[DD-PBE0 on HSE06 geometries] 4H-SiC, vanadium incorporated on the Si sublattice complexed with a Si monovacancy, 4H polytype, charge -1, spin 1, on the hexagonal site of Si and the quasi-cubic site of Si, about Cs symmetry, nucleus: Si with 4 C at 1.83 to 1.90 Å, 3.7 Å from the atom with the most spin, mean of 2 alike (remark: the isotropic part lacks core polarization): Fermi-contact hyperfine coupling a for silicon-29 = 10.9 MHz, ²⁹Si anisotropic hyperfine parameter b (with A∥ = a + 2b) = 0.07 MHz